At the HSE06 with spin-orbit coupling level, SbB3N3Cl3 (P21) shows a HSE06 band-gap energy (SOC included) of 3.34 eV, a VB-edge spin splitting Δ_v from HSE06 of 0.000 meV, a linear-in-k spin-splitting parameter of the valence band edge from HSE06 of 0.00 eV Å, a Rashba contribution to the spin texture at the valence band edge (HSE06) of 0.00 %, a CB-edge spin splitting Δ_c from HSE06 of 69 meV and a linear spin-splitting coefficient at the conduction band minimum (HSE06) of 0.28 eV Å. At the HSE06 with spin-orbit coupling level, Ba2IrNbO6 (Fm-3m) shows a HSE06 band-gap energy (SOC included) of 2.80 eV, a VB-edge spin splitting Δ_v from HSE06 of 0.000 meV, a linear-in-k spin-splitting parameter of the valence band edge from HSE06 of 0.00 eV Å, a Rashba contribution to the spin texture at the valence band edge (HSE06) of 0.00 %, a CB-edge spin splitting Δ_c from HSE06 of 0.000 meV and a linear spin-splitting coefficient at the conduction band minimum (HSE06) of 0.00 eV Å. According to HSE06 with spin-orbit coupling, half-Heusler ThNiSn has a HSE06 band-gap energy (SOC included) of 0.19 eV, a VB-edge spin splitting Δ_v from HSE06 of 0.000 meV, a linear-in-k spin-splitting parameter of the valence band edge from HSE06 of 0.04 eV Å, a Rashba contribution to the spin texture at the valence band edge (HSE06) of 0.00 %, a CB-edge spin splitting Δ_c from HSE06 of 0.000 meV and a HSE06 VBM valley splitting of 0.000 meV. According to HSE06 with spin-orbit coupling, Mg2CdTe3 (Cc) has a HSE06 band-gap energy (SOC included) of 2.47 eV, a VB-edge spin splitting Δ_v from HSE06 of 0.000 meV, a linear-in-k spin-splitting parameter of the valence band edge from HSE06 of 0.03 eV Å, a Rashba contribution to the spin texture at the valence band edge (HSE06) of 0.00 %, a CB-edge spin splitting Δ_c from HSE06 of 0.000 meV and a linear spin-splitting coefficient at the conduction band minimum (HSE06) of 0.02 eV Å. According to HSE06 with spin-orbit coupling, K6Li3Al3Sb2As4 (Ibam) has a HSE06 band-gap energy (SOC included) of 1.94 eV, a VB-edge spin splitting Δ_v from HSE06 of 0.000 meV, a linear-in-k spin-splitting parameter of the valence band edge from HSE06 of 0.00 eV Å, a Rashba contribution to the spin texture at the valence band edge (HSE06) of 0.00 %, a CB-edge spin splitting Δ_c from HSE06 of 0.000 meV and a linear spin-splitting coefficient at the conduction band minimum (HSE06) of 0.00 eV Å.